Experiment gives undoped Ta2O5 (phase not stated) a band gap of 4.2 eV (300 K). At the HSE06 hybrid DFT level, the Au(Ta) defect in orthorhombic Ta2O5 (ditantalum pentoxide) (space group Cmmm) (on 1 of 8 sublattice sites) shows a theoretical largest eigenvalue gap in the neighborhood of the Fermi level of 2.067 eV and a theoretical E_LUMO − E_HOMO of 2.067 eV.
At the r2SCAN meta-GGA level, the neutral He(i) defect in tetragonal PdTa5 (space group P4/mmm) (pure-element reservoirs, 24-atom supercell) shows a ΔEf of 3.29 eV.
According to HISS, the (101) face of tetragonal Au4NiY5 (space group P4/mmm) (6.9 Å slab) has a density of states N(E) averaged over approximately EF ± 0.2 eV of 0.516 states/eV per atom.
According to PET-MAD-S 1.6 (machine-learned potential), the (110) face of tetragonal Ir2HfSc (space group P4/mmm) (6.6 Å slab) has a specific surface energy of 2.01 J/m2.